SbAsO3 (Pbca) by r2SCAN, on the structure from HSE06+D3 => electronic permittivity in r2SCAN 4.28
defect chalcopyrite HgGa2Te4 (I-4) by r2SCAN => electronic permittivity by r2SCAN 10.03
RbCl5 (I4/mmm) by r2SCAN+rVV10 => density 2.33 g/cm³, energy above competing phases 46 meV/atom, cohesive energy 2.12 eV/atom
PtIn8Pb2 (P4/mmm) by r2SCAN => energy of formation -0.12 eV/atom
CaMgN2H2 (P3m1) by r2SCAN => static permittivity 11.5
layered LiRhO2 (R-3m), temperature: 300 by Boltzmann equation in PET-MAD (on a structure that the potential relaxed and DFT didn't) => free path beyond which half of the heat is carried at 300 K by the Boltzmann equation in a learned potential 6.8 nm
Cs2TlScCl6 (Fm-3m) by r2SCAN => energy of formation -2.19 eV/atom
KCaICl2 (Cmcm) by r2SCAN+rVV10 => net moment 0.00 μB/atom
BiClF2 (P-3m1) by r2SCAN => energy of formation -2.06 eV/atom
cubic perovskite RbCaF3 by HSE06 => theoretical band gap 8.77 eV; vs measured: band gap = 10.8 eV (perovskite, impurity luminescence excitation spectrum)
SnBrCl (Pnma) by HSE06 => theoretical band gap 3.67 eV
Li2Mg2In (R-3m) by r2SCAN => density 3.01 g/cm³, energy above competing phases 48 meV/atom, cohesive energy 1.98 eV/atom, states at Fermi level 0.23 per eV per atom
AcGaO3 (R3m) by r2SCAN+rVV10 => density 7.53 g/cm³, energy above competing phases 332 meV/atom, cohesive energy 5.80 eV/atom
PaZrTc2 (Fm-3m) by PBEsol, fully quasi-harmonic => mean linear thermal expansion at 300 K in the full quasi-harmonic approximation by PBEsol 6.6 10⁻⁶/K
LaHCl (R-3m) by r2SCAN+rVV10 => theoretical band gap 0.00 eV
Sn2SiF8 (C2) by rev-vdW-DF2 => volume 14.2 Å³/atom
Li2RhCu (P-6m2) by r2SCAN (remark: the magnetic order is undecided) => largest atomic moment 0.22 μB, magnetisation 0.04 T, size of the spin polarisation at Fermi level 12 %, lead of parallel spins over the best other order 0.0 meV per magnetic atom
ZrSiAs (P4/nmm) by PBEsol => resistivity at 300 K of a square wire 8 nm wide 29.2 μΩ cm
C15 LaPt2 (Fd-3m) by r2SCAN+rVV10 => energy of formation -1.15 eV/atom
IrTe6Br3 (R-3c) by r2SCAN+D4 => density 6.34 g/cm³, energy above competing phases -34 meV/atom
AgHgAlSe3 (C2221) by HSE06 => theoretical least direct gap 1.95 eV
BaPb2S3 (C2/m) by r2SCAN+rVV10 => energy above competing phases 16 meV/atom
tetragonal PbWO4 by r2SCAN, averaged at 300 K => mean hole mass 1.66 mₑ
RbTa3Te3 (P2_1/m) by r2SCAN+rVV10 => density 8.27 g/cm³, energy above competing phases 9 meV/atom, cohesive energy 5.31 eV/atom, states at Fermi level 0.50 per eV per atom